First-principles data

HISS predicts that an O vacancy with added NH near the interface of amorphous SiO2 on amorphous InGaZnO4 (0.3 Å into the amorphous SiO2 from interface 1) (remark: one site in one model; a nearby site is lower; a lower state of another sort isn't counted; the passivant doesn't stay bonded at the defect; includes a wider rearrangement of the stack; not checked against measurements) has a BE relative to a free NH radical (positive = bound), charge state +2 initial and final of 3.97 eV and a binding energy EB w.r.t. an isolated NH radical (EF = (EC + EV)/2 in a-InGaZnO4, positive means bound) of 3.97 eV.